Simulation summary

LaZnGa [Ima2] was studied in DFT-PBEsol, where its formation enthalpy equals -0.5 eV atom⁻¹.
RbNaCdSnCl6 [R3] was studied in r2SCAN+rVV10, where its directional harmonic mean hole mass ⟨1/mh*⟩⁻¹ equals 1.187 m_0.
Within DFT-PBEsol, monoclinic AlAs₄Ga₃In₂Sb₂ [Cm, #8] is found to have a Hill-averaged shear modulus GH of 29.30 GPa, an aggregate Young's modulus Y (VRH) of 74.84 GPa, a maximum phonon frequency at Γ (simulation cell) of 341.6 1/cm, a mixing energy relative to InGa₂As₂Sb and InAl₂As₂Sb in the Cm structure of 7.779 meV atom⁻¹, a Poisson's ratio (Hill) of 0.277 and an empirically estimated Vickers hardness of 4.424 GPa.
Ir2RhCu [Pmm2] was studied in DFT-PBEsol, where its lowest zone-centre optic mode frequency (negative when imaginary) equals 126.2 1/cm, its electron-phonon coupling strength λ equals 0.337 and its average distance an electron travels between collisions at 300 K equals 5.914 nm.
Within TPSS, hexagonal Al₃Hf₃IrSi₂ [P6̄2m, #189] is found to have a D(E) averaged from about 0.2 eV below to about 0.2 eV above EF of 0.574 states/eV per atom.
Within PBEsol+SOC, cubic AlNiRuTi [F4̄3m, #216] (keeping the TiFeNiAl lattice) is found to have a magnetization M of 0.0 μ_B/atom.
HfSiO4 [I41md] was studied in hybrid DFT (HSE06) (remark: doubtful: it includes the strain energy of another functional's geometry), where its mixing energy relative to SiO₂ and HfO₂ in the P42/mnm structure equals 178.7 meV atom⁻¹.
Within DFT-PBEsol, Hg2STe [P-4m2] (+3% biaxial strain in the (001) plane) is found to have an energy relative to the unstrained structure of 6.445 meV atom⁻¹ and an average in-plane stress (σxx + σyy)/2 (tensile > 0) of 1.127 GPa.
Within MACE-MPA-0 (machine-learned potential), ZrNbVN3 [P6322] is found to have a second-order elastic constant C44 of 91.37 GPa, a Poisson's ratio (Hill) of 0.328, a polycrystalline longitudinal sound velocity of 7.721 km/s, a speed of sound (shear waves, polycrystal) of 3.909 km/s and a θD from elastic constants of 588.0 K.
Within DFT-PBEsol, tetragonal CuIn₂Zr [P4/mmm, #123] is found to have a lowest zone-centre optic mode frequency (negative when imaginary) of 81.05 1/cm.
Within DFT (r2SCAN), RbLi2SeCl [I4mm] is found to have a formation enthalpy of -1.7 eV atom⁻¹.
hexagonal lanthanum sulfofluoride [P6̄m2, #187] was studied in DFT (LDA), where its formation enthalpy equals -3.3 eV atom⁻¹.
CaZn4 [I4/mmm] (on the lattice of CaAl4) was studied in hybrid DFT (HSE06), where its D(E) averaged from about 0.2 eV below to about 0.2 eV above EF equals 0.433 states/eV per atom.
triclinic Ga₂SSeTe₂Zn [P1, #1] (-2% biaxial strain parallel to (100)) was studied in DFT (LDA), where its V/N equals 25 Å^3/atom.
Within DFT-PBEsol, YScIn2N4 [I-4m2] (+1.5% biaxial strain in the (001) plane) is found to have a V/N of 13 Å^3/atom.
Within r2SCAN+SOC, Pb2GeSn [P3m1] is found to have a formation enthalpy of 0.2 eV atom⁻¹.